At the r2SCAN ΔSCF on r2SCAN+rVV10 geometries level, a C atom (in C2H5; bonded to 3 H and C) of reacted ZnEt2 (split into C2H5Zn (on O) and C2H5 (on Zn)) on (0001)-oriented wurtzite-phase ZnO, surface-hydroxylated to 5.6 bridging OH groups/nm² (adsorbed at an areal density of 0.92/nm²) (remark: its lab check passed, but had no case like this; the slab has an unscreened polarization field; the slab's own field lowers the top's lines by roughly 0.2 eV against the substrate's; other products may be lower) shows a C 1s BE (vs. E_vac of the adsorbate-free surface, one-point calibration to experiment) of 287.69 eV. At the r2SCAN+rVV10 level, the reaction PH3(g) → PH2* + H* (dissociative adsorption) at two atoms of one trimer (bare As and bare As) on clean (111)B surface of InAs with 2×2 reconstruction (lateral cell area of 1.92 nm²) (remark: not checked against measurements) shows an adsorption energy before reaction (negative if bound) of -0.33 eV. According to rev-vdW-DF2//r2SCAN+rVV10, the reaction SiH2(g) → SiH2* (addition to dangling bonds; the Si atom bridges the two sites) at two neighbouring top atoms (bare C and bare C) on (111) surface of diamond covered with hydrogen except at the reaction site (lateral cell area of 0.88 nm²) (remark: not checked against measurements; a structure isn't fully relaxed; its electronic state is in doubt) has a reaction energy with the separated reactants as the zero of energy, to the product of -4.20 eV. According to r2SCAN meta-GGA, an O atom (bonded to 3 Ga; 3.30 Å from the defect) at an O vacancy holding one H (charge -1; as H on metal; the missing O was bonded to 1 In and 2 Zn; nearest metals Zn at 1.7 Å, Zn at 1.9 Å, In at 2.3 Å, Ga at 3.3 Å and Ga at 3.7 Å) in amorphous In-Ga-Zn oxide (In:Ga:Zn = 1:2:1) (remark: not checked against measurements; a learned potential made the glass; metals trap two of the electrons, and in HSE06 such forms are almost never as stable as charge +1; without the cell's charged background, about 0.2 eV higher per unit of positive charge; with the core hole its sign may differ) has an O 1s binding energy shift without final-state effects, relative to the O average in the defect-free film of 0.30 eV and a ΔEB(O 1s, initial state) with respect to the same site in the defect-free cell of 0.21 eV. According to r2SCAN+rVV10//rev-vdW-DF2, MoCl₄* + SiH₃* → MoCl₃* + SiH₃Cl* over the Mo/Si-terminated (110) surface of the tetragonal polymorph of MoSi₂ (remark: the same calculation in rev-vdW-DF2 missed its lab check) has a transition-state energy relative to the separately adsorbed reactants of 0.82 eV. At the harmonic transition-state theory on optB88-vdW//rev-vdW-DF2 level, the reaction NbF₅* → NbF₄* + F* on Si-terminated NbSi₂(101̄2) precovered with 6.5 CH₃ per nm² (lateral cell area: 1.53 nm²) (remark: the same calculation in rev-vdW-DF2 missed its lab check on clean surfaces' barriers; the surface itself rearranges; an adsorbed state may be short-lived; the layer rearranges into a higher form than its reference, and a lower one may exist; may include a further rebuilding of the surface; only an estimate, as no saddle converged; may be too fast, as any rise to the separated fragments isn't counted) shows a log10 of the forward rate constant in s⁻¹ at 200 °C of -0.7, a log10 of the forward rate constant in s⁻¹ at 300 °C of 1.1 and a log10 of the forward rate constant in s⁻¹ at 400 °C of 2.3. According to harmonic transition-state theory on r2SCAN+rVV10//rev-vdW-DF2, the decomposition SiI₂N(CH₃)₂* → N(CH₃)₂* + SiI₂* on Si/Ti-terminated C54-structured TiSi₂(131) (axes a < b < c) (remark: the same calculation in rev-vdW-DF2 missed its lab check on barriers; further bonds break past the saddle) has a log10 of the reverse reaction rate per site in s⁻¹ at unit coverages and 300 °C of 7.1. At the optB88-vdW//rev-vdW-DF2 level, the dissociation of adsorbed CHCHCHCHCCH into adsorbed CHCCHCHCHC and H on the N/Ti-terminated TiN(100) surface (remark: the same calculation in rev-vdW-DF2 missed its lab check) shows an ETS − EIS, with the adsorbed reactant as initial state of 1.21 eV. At the HSE06 hybrid DFT level, an O vacancy–F complex in the interface region of SiO₂ on Si(001), model no. 3 (in the amorphous SiO₂, 1.8 Å away from interface 1) (remark: one site in one model; not checked against measurements) shows an energy gained on binding a free fluorine atom when the Fermi level lies at the valence band maximum of silicon of 5.03 eV and a F detachment energy to a free atom (electron chemical potential at Si midgap, positive if bound) of 4.47 eV. At the HSE06 hybrid DFT level, a Si-for-La substitution neighboring a F-for-O substitution in hexagonal lanthana in No. 164 (charge +1, spin 1/2, on the O site with 6 La at a mean 2.73 Å, about C1 symmetry, nucleus: La with 7 O at 2.33 to 2.77 Å, 6.69 Å from the atom with the most spin) (remark: hardly checked against measurements for such a metal; this charge is never the stable one; the cell is far too small for this state; the orbital term is left out, and may be large; the isotropic part lacks core polarization) shows a smallest-magnitude principal value of the ¹³⁹La hyperfine tensor of 23.8 MHz, an intermediate-magnitude principal value of the HFC tensor A(¹³⁹La) of 24.8 MHz and a largest-magnitude principal value of the ¹³⁹La hyperfine tensor of 25.1 MHz. According to r2SCAN ΔSCF on r2SCAN+rVV10 geometries, a Zr atom (bonded to 4 Cl, and to O and F of the surface) of intact adsorbed ZrCl4 on fluorinated m-HfO₂(001) with 7.6 bridging F/nm² (adsorbed at an areal density of 0.95/nm²) (remark: not checked against measurements; one of several forms of this termination; the surface is metastable, as it has a lower form; less sure for a transition metal in a compound) has a XPS chemical shift of Zr 3d5/2 vs. Zr bonded to 4 Cl in ZrCl₄(g) of -1.12 eV, a Zr 3d5/2 binding-energy shift excluding final-state relaxation, relative to Zr coordinated to 4 Cl in gaseous ZrCl₄ of -0.04 eV and an electronic relaxation part of the zirconium 3d5/2 XPS shift, referenced to Zr attached to 4 Cl in ZrCl₄ vapour of -1.08 eV. According to optB88-vdW//rev-vdW-DF2, Ru(CO)₅(ads) → Ru(CO)₄(ads) + CO(ads) on H-covered Ru(0001), initial H coverage 7.5 atoms nm⁻² (lateral cell area: 1.59 nm²) (remark: the same calculation in rev-vdW-DF2 missed its lab check on clean surfaces' barriers; a ligand is bound by another atom than usual; it may split as it lands) has an ETS − EIS, with the adsorbed reactant as initial state of 0.17 eV. At the rev-vdW-DF2 + harmonic transition-state theory level, near-surface diffusion of atomic N into the Mo(100) slab (adsorbed nitrogen at 5.0 atoms per nm² (4 per cell), only the most loosely bound atom leaving the adlayer, from its most favorable surface site to its most favorable site at most 2.15 Å below the surface) (remark: not checked against measurements) shows a log10 of the rate coefficient in 1/s at 200 °C of -13.5, a log10 of the rate coefficient in 1/s at 300 °C of -8.9 and a log10 of the rate coefficient in 1/s at 400 °C of -5.7. At the optB86b-vdW level, an InS monolayer with the GaSe structure on polar monolayer Ga₂Se₃ with the α-In₂Se₃ structure (1×1/1×1 commensurate cells, polar layer strained to fit, polarization directed away from InS (GaSe type), which sits on the polar layer's sixfold face) (remark: not checked against measurements) shows a valence band edge Ev relative to the vacuum above the top surface of -6.249 eV and a conduction-band minimum (CBM) measured from the upper-surface vacuum level of -5.373 eV. According to r2SCAN meta-GGA, a Pd-for-Ca substitution in calcium fluoride in No. 225 (remark: this charge state isn't settled) has a shortest Pd–F separation, defect charge +2 of 1.95 Å, a displacement of Pd from the lattice site in charge state +2 of 0.00 Å, a shortest Pd–F separation, defect charge 0 of 1.97 Å, a displacement of Pd from the lattice site in charge state 0 of 1.12 Å, a shortest Pd–F separation, defect charge -1 of 2.28 Å and a displacement of Pd from the lattice site in charge state -1 of 0.00 Å. At the PBEsol on HSE06 geometries level, an O vacancy (charge +2; 5.5 Å into the amorphous SiO2 from the interface; nearest its centre are Si at 2.0 Å, O at 2.4 Å and O at 2.4 Å) in a stack of SiO₂/GaN(11̄00) (remark: atoms' shifts narrowly missed their lab check; one small model of the interface) shows a defect-induced Si 2p BE shift in the initial-state approximation (one atom, 2.0 Å from the defect center) of 3.03 eV, an initial-state O 1s core-electron binding energy shift (ΔCEBE) induced by the defect on one atom lying 2.4 Å from its centre, the 3rd of 3 classes at that radius from highest to lowest value of 1.65 eV, a defect-induced O 1s core-level binding energy shift (initial-state approximation, single atom at 2.4 Å from the defect centre, 2nd highest in value of 3 groups there) of 2.16 eV, an initial-state O 1s core-level shift (CLS) in binding energy due to the defect for a single atom at 2.4 Å from its centre (highest in value of 3 inequivalent sites there) of 2.86 eV, a defect-induced O 1s BE shift in the initial-state approximation (one atom, 2.5 Å from the defect center) of 2.74 eV and a defect-induced Si 2p BE shift in the initial-state approximation (one atom, 2.7 Å from the defect center) of 2.56 eV. According to DFT (PBEsol), a cluster of 6 W atoms on α-cristobalite SiO₂(101) terminated by 2.4 OSi(CH3)3 and 2.4 OH groups per square nanometer (most favorable adsorption geometry found, cluster unreacted with the surface) (remark: the same calculation in r2SCAN+rVV10 missed its lab check; may include a change of the surface itself; an atom lies within the surface; includes the cost of raising sunken adatoms to the surface; rests on an intact structure that is metastable against reacting with the surface) has an island binding energy per atom with respect to well-separated adatoms (> 0 if bound) of 5.20 eV and an E_(N−1) + E1 − EN (adsorbed clusters and isolated adatom) of 6.67 eV. At the B3LYP-D4/C-PCM level, the third transition state in the aqueous cleavage of the Ge-Ge bond of GeH(GeH3)(OH)-GeH3 (a cluster model of germanium) by OH⁻ with N(CH3)4⁺ (3 further explicit waters, etchant at 1 mol/L, its parts already together, associative path; at this point: H transfer) shows a Ge–Ge_LG distance (LG: leaving group) of 4.189 Å and a magnitude of the imaginary vibrational frequency of 1394 cm-1. At the HSE06 hybrid DFT level, an O vacancy near the interface of amorphous Y2O3 on amorphous SiO2 (3.7 Å into the amorphous Y2O3 from interface 1, at a site bonded to 3 Y) (remark: one site in one model) shows an integrated spin density in charge state 0 of 0.00 μ_B and a shortest Y-Y distance across the vacancy in charge state 0 of 3.66 Å. At the HSE06 hybrid DFT level, interstitial oxygen near the interfaces of SiO₂ on the polar basal faces of 4H-SiC (0.7 Å into the amorphous SiO2 from interface 1, the Si face, (0001), of 4H-SiC against SiO2, bonded to 1 C + 1 Si at charge +2, bonded to 1 Si at charge -2) (remark: one site in one model; a metastable level; this method missed its lab check) shows a position of the +2/+1 charge transition level relative to the valence-band maximum of 4H-SiC of 0.66 eV, an energy of the 4H-SiC CBM above the +2/+1 transition level of 2.47 eV, a (+2/+1) charge transition level above the a-SiO₂ VBM of 2.88 eV, a trap level (+2/+1) below EC of a-SiO₂ of 4.60 eV, a position of the +1/0 charge transition level relative to the valence-band maximum of 4H-SiC of 0.45 eV and an energy of the 4H-SiC CBM above the +1/0 transition level of 2.69 eV. At the r2SCAN meta-GGA level, a C-on-Si antisite defect neighboring a B-for-Si substitution in 3C-silicon carbide (3C polytype, charge +1, Cs symmetry, local vibrational mode: the 6th highest of 6, mostly of atoms other than the defect's C and B, in a phonon gap) (remark: the structure may be metastable in r2SCAN) shows a greater of the fractional contributions to the mode kinetic energy from the 2 C neighbours 1.64 Å away from the B of the defect of 0.31, a mode KE fraction on one C at 1.64 Å from defect B (lower of 2 values) of 0.30, a proportion of the vibrational mode's kinetic energy localised on the boron of the defect of 0.08 and a fractional contribution to the mode kinetic energy from one C neighbor 1.63 Å from the defect's C of 0.03. At the optB88-vdW//rev-vdW-DF2 level, the reaction C2* → 2 C* on Al/Ru-terminated RuAl(110) (remark: the same calculation in rev-vdW-DF2 missed its lab check) shows an ETS − EIS, with the adsorbed reactant as initial state of 1.20 eV. At the r2SCAN+rVV10 level, a single adatom of Ti at a step of type A (square microfacet) on Al(111) (remark: the adatom is metastable, as it's lower once it enters or rearranges the surface) shows a distance to the closest Al atom at the foot of the step of 2.68 Å and a magnitude of the Hirshfeld spin moment at the step's foot of 1.68 μ_B. At the HSE06 on r2SCAN geometries level, an In atom (bonded to 6 O; 2.90 Å from the defect) at an O vacancy with one H 2.4 Å away (charge -1; as H on metal; the missing O was bonded to 1 In and 2 Ga; the metals nearest to the vacant site are Ga at 1.3 Å, In at 1.9 Å, Ga at 2.2 Å, Ga at 3.6 Å and In at 3.6 Å) in amorphous oxide of In and Ga in the atomic ratio 1:1 (remark: such values missed their lab check, which had only other elements; a learned potential made the glass; metals trap two of the electrons, and in HSE06 such forms are almost never as stable as charge +1) shows a ¹¹⁵In quadrupolar coupling constant C_Q of 199 MHz. At the ωB97X-D3(BJ) level, the gas-phase reaction MoI₄ + HCl → MoClI₃ + HI shows an entropy of activation along the spin-triplet route from free reactants at 298 K (1 bar standard state) of -135.3 J/(mol K) and a ZPE correction to ΔH‡ (triplet surface, relative to separated reactants) of -3.0 kJ mol⁻¹. According to r2SCAN+rVV10, the ligand transfer F* + HCOOH → HCOO* + HF, which hands HCOO to a top Mg atom (originally bonded to 5 F) on MgF₂ (110) (A = 1.58 nm² per surface cell) has a ΔZPE of activation from the adsorbed state of -0.03 eV, a change in zero-point energy from the separated reactants to the transition state of 0.03 eV, a zero-point energy correction to the pre-reaction adsorption energy of 0.06 eV and a zero-point contribution to the reaction energy with reactants and products both at infinite separation of -0.06 eV. According to r2SCAN on r2SCAN+rVV10 geometries, a C atom (in C12H29N3Ta; bonded to N and 3 C) of reacted Ta(NtBu)(NEt2)3 (split into C12H29N3Ta (on Si) and C4H10N (on Si)) on bare (100)-oriented silicon surface with asymmetric dimers in a primitive (2×2) pattern (adsorbed at an areal density of 0.42/nm²) (remark: other products may be lower) has a ground-state Bader charge of C of 0.38 e, a Bader charge on core-ionised C, counting the hole's positive charge of -0.70 e and an increase in the adsorbate's Bader electron population with the core hole (an overestimate of the charge transfer) of 0.29. According to r2SCAN+rVV10, individual Re atom on a free-standing 1H-WSe₂ monolayer in which O occupies one Se site of the upper Se plane (remark: not checked against measurements; leaving the opening costs more; a lower state that displaces an atom of the sheet isn't counted) has a through-sheet diffusion barrier from the deepest site of 1.37 eV. At the r2SCAN meta-GGA level, Sn diffusion along the Σ11 (113)[1-10] symmetric tilt grain boundary in fcc Ir (remark: this method missed its lab check) shows a diffusion activation energy along [11̄0], including any defect formation of 2.54 eV, a diffusion activation energy along [332̄], including any defect formation of 3.56 eV, an activation energy difference relative to bulk diffusion, along the easiest direction of -1.34 eV and an activation energy of the triple product sδD_gb minus that of bulk diffusion (easiest direction) of -1.78 eV. According to PBEsol on rescaled r2SCAN geometries, an isolated 0.66 nm thick (101) slab of Ru₂Al₃ in No. 139 (11 atomic layers, symmetric Al termination, as-cut d12 = 0.58 Å to the subsurface Al layer) has a N(EF) of 0.333 states/(eV atom). At the PBEsol on r2SCAN geometries level, Feᵢ diffusion in tantalum in No. 136 (remark: not checked against measurements; activation energies built on it missed their lab check) shows a 3D migration barrier of 1.29 eV. At the r2SCAN+rVV10 level, the band of the Mo-Cl stretch of Cl bonded to Mo (one mode per cell) at the reacting site after the step MoO2Cl2 → MoO2Cl* + Cl* on unpassivated Ge(100) reconstructed into asymmetric dimers with p(2×2) periodicity (A_cell = 1.3 nm²) (remark: the product may have lower forms) shows a bond length averaged over the stretching bonds of 2.260 Å and a bond-parallel Cartesian force constant k∥ between the two bonded atoms of 14.2 eV/Å².